bare Ru(0001) surface, reaction C3H7O* + H2O → iPrOH + OH* at a full inhibitor layer of isopropanol (bound by iPrOH → C3H7O* + ½ H2; 3.8 per nm²), in-plane cell area 1.57 nm², pressure of the gas 10 Pa
functional: transition-state theory on r²SCAN+rVV10
remark: this method missed its lab check on layers' densities and losses; a lower path may exist; a structure isn't fully relaxed
log10 of the reverse rate constant in s⁻¹ (250 °C): 10.4
log10 of the reaction probability per collision (250 °C): -4.4

bare W(110), reaction [C8H18O3P]H* + HfCp(NMe2)3 → [C8H18O3P]Hf(C5H5)(NMe2)2* + HNMe2 (HfCp(NMe2)3 = (cyclopentadienyl)tris(dimethylamido)hafnium) at a full inhibitor layer of octylphosphonic acid (bound by OctPO3H2 → PC8H18O3* + ½ H2; 5.4 per nm²), 1.48 nm² cell, gas at 10 Pa
functional: transition-state theory on r²SCAN+rVV10
remark: not checked against measurements; from a constrained structure, not a true saddle; with estimated vibrations
log10 of the rate constant of the reaction from the adsorbed state in s⁻¹ (250 °C): -82.5

bare Cu(111), reaction [C6H8]H* + RuO4 → [C6H8]ORuO2(OH)* at a full inhibitor layer of 1-hexyne (bound by BuCCH → C6H9* + ½ H2; 6.1 per nm²), 1.48 nm² cell, gas at 10 Pa
functional: transition-state theory on rev-vdW-DF2//r²SCAN+rVV10
remark: not checked against measurements; an unconfirmed saddle; each molecule is taken to wait as the bound ion; the adsorbed precursor is ionized, so this holds only at about one per cell; with estimated vibrations
log10 of the rate constant of the reaction from the adsorbed state in s⁻¹ (250 °C): 0.2

amorphous HfO₂ surface model with OH at 6.7 nm⁻² and a bound Mo(C₆H₆) species produced from Mo(C₆H₆)₂ with loss of C₆H₆, H2 adsorbed, lateral cell area: 1.19 nm²
functional: rev-vdW-DF2//r²SCAN+rVV10
remark: not checked against measurements; one patch of a glass that a learned potential made; the precursor's own reaction is doubtful; the reference surface relaxed to a lower form
molecular adsorption energy (negative if bound): -0.09 eV

a-Al₂O₃ with a surface OH coverage of 7.2 per nm², MoO2Cl2 adsorbed on a full inhibitor layer of octylphosphonic acid (bound by OctPO3H2 → OctPO3H2*; 4.5 per nm²), lateral cell area: 1.11 nm²
functional: r²SCAN+rVV10
remark: not checked against measurements; one patch of a glass that a learned potential made; the reference layer relaxed to a lower form; the slab has a lower form
molecular adsorption energy (negative if bound): -0.44 eV

model ruthenium native oxide, disordered RuO₂ on Ru(0001), OH density 3.8 per nm², reaction C5H7O2* + H* → Hacac at a full inhibitor layer of acetylacetone (enol) (bound by Hacac + OH* → C5H7O2* + H2O; 2.5 per nm²), lateral cell area: 1.57 nm²
functional: RPBE//r²SCAN+rVV10
remark: r2SCAN+rVV10 missed its lab check on layers' densities and losses; its electronic state is in doubt; one patch of a glass that a learned potential made; other bonds change too
reaction energy (to the adsorbed products): 1.89 eV
reaction energy (to the separated products): 0.82 eV
desorption energy of the gaseous product: -1.08 eV

amorphous WO3 with 4.1 OH per nm² (a model of tungsten's native oxide), carrying the product of O-H* + MoOCl4 → O-MoOCl3* + HCl, H2 adsorbed, 1.46 nm² cell
functional: transition-state theory on rev-vdW-DF2//r²SCAN+rVV10
remark: not checked against measurements; one patch of a glass that a learned potential made; the precursor's own reaction is doubtful; the reference surface relaxed to a lower form
Arrhenius activation energy of molecular desorption (250 °C): 0.02 eV
log10 of the rate constant of molecular desorption in s⁻¹ (150 °C): 12.7
log10 of the rate constant of molecular desorption in s⁻¹ (250 °C): 12.8
log10 of the rate constant of molecular desorption in s⁻¹ (350 °C): 12.8
log10 of the rate constant of molecular desorption in s⁻¹ (450 °C): 12.8

bare TiN(100) surface, reaction Ru(EtCp)(NC4H4) → C11H12NRu* + H* (by C-H scission, on the surface's metal atoms; Ru(EtCp)(NC4H4) = (ethylcyclopentadienyl)(pyrrolyl)ruthenium) at a full inhibitor layer of bis(dimethylamino)dimethylsilane (bound by SiMe2(NMe2)2 → SiC4H12N* + C2H6N*; 1.1 per nm²), in-plane cell area 1.78 nm², pressure of the gas 10 Pa
functional: transition-state theory on optB88-vdW//r²SCAN+rVV10
remark: not checked against measurements; an unconfirmed saddle; assumes that the H is carried off; its electronic state is in doubt; with estimated vibrations
log10 of the net rate per site in s⁻¹, ignoring competing reactions (150 °C): -11.6
log10 of the net rate per site in s⁻¹, ignoring competing reactions (250 °C): -9.6
log10 of the net rate per site in s⁻¹, ignoring competing reactions (350 °C): -8.2

bare Co(0001) surface, reaction CoCp(CO)2 → Co(CO)2* + C5H5* (CoCp(CO)2 = dicarbonyl(cyclopentadienyl)cobalt) at a full inhibitor layer of (dimethylamino)trimethylsilane (bound by SiMe3(NMe2) → SiC5H14N* + ½ H2; 2.0 per nm²), less one molecule per cell,, in-plane cell area 1.47 nm², pressure of the gas 10 Pa
functional: transition-state theory on optB88-vdW//r²SCAN+rVV10
remark: not checked against measurements; from a constrained structure, not a true saddle; other bonds change too; the product can fall back, so it assumes a further step that takes 1 s; with estimated vibrations
log10 of the net rate per site in s⁻¹, ignoring competing reactions (150 °C): -3.1
log10 of the net rate per site in s⁻¹, ignoring competing reactions (250 °C): -2.5
log10 of the net rate per site in s⁻¹, ignoring competing reactions (350 °C): -2.0

bare Pt(111) surface, reaction MoO2(acac)2 → MoO(acac)2* + O* (MoO2(acac)2 = bis(acetylacetonato)dioxomolybdenum), in-plane cell area 1.67 nm², pressure of the gas 10 Pa
functional: transition-state theory on r²SCAN+rVV10
remark: this method missed its lab check on sticking probabilities; a higher saddle may lie on the way; an unconfirmed saddle; its electronic state is in doubt; with estimated vibrations
log10 of the prefactor of the reaction from the adsorbed state in s⁻¹ (250 °C): 16.0
log10 of the rate constant of the reaction from the adsorbed state in s⁻¹ (250 °C): 3.5

amorphous SiO2 with 4.1 OH per nm², reaction O-[C10H23Si]* + MoO2Cl2 → O-MoOCl2(O[C10H23Si])* at a full inhibitor layer of (dimethylamino)dimethyl(octyl)silane (bound by SiMe2(nOct)(NMe2) + H* → SiC10H23* + C2H7N; 2.8 per nm²), less one molecule per cell,, 1.45 nm² cell
functional: r²SCAN+rVV10
remark: not checked against measurements; one patch of a glass that a learned potential made; the reference layer relaxed to a lower form; the slab has a lower form
transition-state energy (relative to the separated reactants): 1.09 eV
activation barrier (from the adsorbed state): 1.71 eV
reaction energy (from the separated reactants to the adsorbed products): -0.37 eV

bare Mo(110) surface, reaction [C4H11O3Si]H* + MoCl5 → [C4H11O3Si]MoCl4* + HCl at a full inhibitor layer of butyltrihydroxysilane (bound by Si(nBu)(OH)3 → SiC4H11O3* + ½ H2; 5.2 per nm²), lateral cell area: 1.54 nm²
functional: r²SCAN+rVV10
remark: not checked against measurements; an unconfirmed saddle; the reference layer relaxed to a lower form
transition-state energy (relative to the separated reactants): -0.26 eV

Si(100)-(2×1), with one NH2 and one H on each dimer, and every NH2 on the same side of the row versus amorphous SiO2 with 4.1 OH per nm², initial uptake of tricarbonyl(trimethylenemethane)ruthenium with no inhibitor, precursor gas at 10 Pa
functional: transition-state theory on rev-vdW-DF2//r²SCAN+rVV10 (no better than guessing on published processes)
remark: this method missed its lab check on sticking probabilities; first steps on ideal surfaces, not a film's selectivity; one patch of a glass that a learned potential made; the limits are for a further step that takes 1 s or no time; the reference surface relaxed to a lower form; the slab has a lower form; this approach missed its lab check on selectivity
lower limit of log10 of the uptake rate on nitrided Si over that on SiO2 (150 °C): -10.7
lower limit of log10 of the uptake rate on nitrided Si over that on SiO2 (250 °C): -8.5
lower limit of log10 of the uptake rate on nitrided Si over that on SiO2 (350 °C): -6.9
upper limit of log10 of the uptake rate on nitrided Si over that on SiO2 (150 °C): -4.6
upper limit of log10 of the uptake rate on nitrided Si over that on SiO2 (250 °C): -1.5
upper limit of log10 of the uptake rate on nitrided Si over that on SiO2 (350 °C): 0.8

hexagonal La₂O₃(0001) surface with a hydroxyl density of 10.0 OH/nm², reaction O-H* + Hf(NMe2)4 → O-Hf(NMe2)3* + HNMe2 (Hf(NMe2)4 = tetrakis(dimethylamido)hafnium) at a full inhibitor layer of aniline (bound by aniline + OH* → C6H6N* + H2O; 3.3 per nm²), less one molecule per cell,, in-plane cell area 1.20 nm², pressure of the gas 10 Pa
functional: transition-state theory on ωB97M-V//r²SCAN+rVV10
remark: not checked against measurements; the slab has a lower form; the surface has many forms, and lower ones may exist; with estimated vibrations
log10 of the rate constant of the reaction from the adsorbed state in s⁻¹ (250 °C): -0.6

Si₀.₅Ge₀.₅(100) terminated with OH on the Si atom and H on the Ge atom of every dimer, on alternate sides of the row, bis(ethylcyclopentadienyl)ruthenium adsorbed, lateral cell area: 1.22 nm²
functional: transition-state theory on rev-vdW-DF2//r²SCAN+rVV10
remark: not checked against measurements; one random arrangement of the alloy
Arrhenius activation energy of molecular desorption (250 °C): 0.78 eV
log10 of the rate constant of molecular desorption in s⁻¹ (150 °C): 8.1
log10 of the rate constant of molecular desorption in s⁻¹ (250 °C): 9.9
log10 of the rate constant of molecular desorption in s⁻¹ (350 °C): 11.1
log10 of the rate constant of molecular desorption in s⁻¹ (450 °C): 11.9

bare Ir(111) surface relative to amorphous SiO₂ with 4.1 OH nm⁻², initial uptake of bis(cyclopentadienyl)ruthenium with no inhibitor, precursor gas at 10 Pa
functional: transition-state theory on optB88-vdW//r²SCAN+rVV10 (no better than guessing on published processes)
remark: r2SCAN+rVV10 missed its lab check on sticking probabilities; first steps on ideal surfaces, not a film's selectivity; one patch of a glass that a learned potential made; the slab has a lower form; this approach missed its lab check on selectivity; uptake on Ir(111) may be too high
log10 of the uptake rate on Ir(111) over that on SiO2 (150 °C): 14.4
log10 of the uptake rate on Ir(111) over that on SiO2 (250 °C): 11.6
log10 of the uptake rate on Ir(111) over that on SiO2 (350 °C): 9.5

wurtzite-type CoO(0001) surface with a bridging OH coverage of 5.7 nm⁻² (model of the native oxide of Co), MoO2Cl2 adsorbed on a full inhibitor layer of butylphosphonic acid (bound by BuPO3H2 → PC4H10O3* + H*; 2.8 per nm²), lateral cell area: 1.40 nm²
functional: r²SCAN+rVV10
shortest distance from the molecule's O to an inhibitor's H: 1.71 Å
shortest distance from the molecule's Mo to an inhibitor's O: 2.11 Å
height of the precursor's Mo above the undisturbed layer's top heavy atom: -2.2 Å
net Bader charge of the adsorbed molecule: -0.17 e

amorphous Si₂N₂O (1.7 NH₂/nm², 3.4 OH/nm², 3.4 NH/nm²), reaction O-H* + Hf(NMe2)4 → O-Hf(NMe2)3* + HNMe2 (Hf(NMe2)4 = tetrakis(dimethylamido)hafnium) at a full inhibitor layer of (dimethylamino)trimethylsilane (bound by SiMe3(NMe2) + H* → SiC3H9* + C2H7N; 2.5 per nm²), less one molecule per cell,, lateral cell area: 1.18 nm²
functional: ωB97M-V//r²SCAN+rVV10
remark: not checked against measurements; its edge-sharing tetrahedra may be unusually reactive; one patch of a glass that a learned potential made; the slab has a lower form
transition-state energy (relative to the separated reactants): -0.45 eV
activation barrier (from the adsorbed state): 0.49 eV
shift of the transition-state energy by the inhibitor (inhibited less uninhibited surface, each at its best site): 1.25 eV
reaction energy (from the separated reactants to the adsorbed products): -1.73 eV
reaction energy (from the separated reactants to the separated products): -0.89 eV

Si(100)-(2×1) surface with one NH₂ and one H per dimer and all NH₂ groups aligned on one side of the row, reaction N-H* + Hf(MeCp)2Me(OMe) → N-Hf(MeCp)2(OMe)* + CH4 (Hf(MeCp)2Me(OMe) = methoxo(methyl)bis(methylcyclopentadienyl)hafnium), lateral cell area: 1.18 nm²
functional: optB88-vdW//r²SCAN+rVV10
remark: r2SCAN+rVV10 missed its lab check on barriers; crowded by its periodic images
activation barrier (from the adsorbed state): 1.12 eV

hydroxylated wurtzite ZnO(0001), with 5.6 bridging OH per nm², reaction O-[C3H9Si]* + MoO2Cl2 → O-MoOCl2(O[C3H9Si])* at a full inhibitor layer of (dimethylamino)trimethylsilane (bound by SiMe3(NMe2) + H* → SiC3H9* + C2H7N; 2.8 per nm²), less one molecule per cell,, 1.44 nm² cell, gas at 10 Pa
functional: transition-state theory on r²SCAN+rVV10
remark: not checked against measurements; an unconfirmed saddle; other bonds change too; the polar slab has an unscreened field; the product can fall back, so it assumes a further step that takes 1 s; with estimated vibrations
log10 of the net rate per site in s⁻¹, ignoring competing reactions (250 °C): -9.0
log10 of the net rate per site in s⁻¹, ignoring competing reactions (400 °C): -4.2
log10 of the net rate per site in s⁻¹, ignoring competing reactions (550 °C): -3.3

model native oxide of Mo: a-MoO₃, 4.1 OH nm⁻², reaction O-[C4H12NSi]* + MoO2Cl2 → O-MoO2Cl* + [C4H12NSi]Cl at a full inhibitor layer of bis(dimethylamino)dimethylsilane (bound by SiMe2(NMe2)2 + H* → SiC4H12N* + C2H7N; 2.0 per nm²), less one molecule per cell,, lateral cell area: 1.46 nm²
functional: r²SCAN+rVV10
remark: not checked against measurements; one patch of a glass that a learned potential made
transition-state energy (relative to the separated reactants): 0.67 eV
activation barrier (from the adsorbed state): 1.43 eV
reaction energy (from the separated reactants to the adsorbed products): -0.23 eV
reaction energy (from the separated reactants to the separated products): 0.69 eV

β-Si₃N₄(0001) with Si-H and NH surface densities of 6.0 and 6.0 nm⁻², reaction MoF6 → MoF5* + F* (opening one of the surface's Si-N bonds), lateral cell area: 1.50 nm²
functional: HSE06-D3(BJ)//r²SCAN+rVV10
remark: r2SCAN+rVV10 missed its lab check on barriers; includes a rearrangement of the surface; the adsorbed molecule has a nearly broken bond; the path was followed in a higher electronic state
activation barrier (from the adsorbed state): 4.19 eV

bare cubic TaN(100), distorted, pentakis(dimethylamido)tantalum adsorbed on a full inhibitor layer of bis(dimethylamino)dimethylsilane (bound by SiMe2(NMe2)2 → SiC4H12N* + C2H6N*; 1.3 per nm²), lateral cell area: 1.54 nm²
functional: transition-state theory on rev-vdW-DF2//r²SCAN+rVV10
remark: not checked against measurements; its electronic state is in doubt; the ideal slab's distortion is peculiar to this cell; with estimated vibrations
log10 of the rate constant of molecular desorption in s⁻¹ (150 °C): 12.0

amorphous Ta2O5 with 4.7 OH per nm², carrying the product of O-H* + Ru(acac)2(CO)2 → O-Ru(acac)(CO)2* + Hacac, H2 adsorbed, lateral cell area: 1.27 nm²
functional: transition-state theory on ωB97M-V//r²SCAN+rVV10
remark: not checked against measurements; one patch of a glass that a learned potential made; the precursor's own reaction is doubtful; the reference surface relaxed to a lower form; the slab has a lower form
Arrhenius activation energy of molecular desorption (250 °C): 0.01 eV
log10 of the rate constant of molecular desorption in s⁻¹ (150 °C): 12.2
log10 of the rate constant of molecular desorption in s⁻¹ (250 °C): 12.3
log10 of the rate constant of molecular desorption in s⁻¹ (350 °C): 12.3
log10 of the rate constant of molecular desorption in s⁻¹ (450 °C): 12.3

hydroxylated monoclinic ZrO2(-111), with 4.5 bridging OH per nm², carrying the product of Ru(acac)2(CO)2 → Ru(acac)(CO)2* + acac*, reaction Ru(acac)(CO)2* + H2 → RuH(CO)2* + Hacac, in-plane cell area 1.33 nm², pressure of the gas 10 Pa
functional: transition-state theory on ωB97M-V//r²SCAN+rVV10
remark: not checked against measurements; a higher saddle may lie on the way; the precursor's own reaction is doubtful
log10 of the net rate per site in s⁻¹, ignoring competing reactions (150 °C): -13.8
log10 of the net rate per site in s⁻¹, ignoring competing reactions (250 °C): -10.6
log10 of the net rate per site in s⁻¹, ignoring competing reactions (350 °C): -8.5
log10 of the net rate per site in s⁻¹, ignoring competing reactions (450 °C): -6.9